Computed values

Calculations on Sc5GeS5 (space group C2/m) with DFT-PBEsol yield a density of states within about 0.4 eV of the Fermi level of 0.213 states/eV per atom, a shear modulus (Hill average) of 57.36 GPa, a Young's modulus (Hill average) of 140.2 GPa, a highest zone-centre vibration of the computed cell of 320.4 cm⁻¹, a Poisson's ratio (Hill average) of 0.222 and a longitudinal speed of sound in a polycrystal of 6.661 km/s.